Simulation summary

Q: What does SCAN+rVV10 give for neutral V<sub>Al</sub> in cubic Al1 Mg4 Nb1 O8 (No. 216) (56-atom supercell, referenced to the pure elements) (remark: doubtful: it includes the strain energy of another functional's geometry)?
A: The formation energy is 13.42 eV.

Task: estimate the PET-OMat-S (machine-learned potential) result for neutral S<sub>Se</sub> in monoclinic Pt2 S2 Se1 Te1 (No. 10) (24-atom supercell, referenced to the pure elements) (remark: doubtful: it includes the strain energy of another functional's geometry).
Answer: formation energy 0.05 eV

Q: What does vdW-DF3-opt2 give for neutral Al<sub>Sc</sub> in hexagonal Al1 Au1 Sc1 (No. 190) (36-atom supercell, referenced to the pure elements) (remark: doubtful: it includes the strain energy of another functional's geometry)?
A: The formation energy is 1.31 eV.

Task: estimate the hybrid DFT (HSE06) result for neutral V<sub>Cu</sub> (4-fold site) in monoclinic Cu2 Mn1 O5 (No. 12) (32-atom supercell, referenced to the pure elements) (remark: doubtful: it includes the strain energy of another functional's geometry).
Answer: formation energy -1.52 eV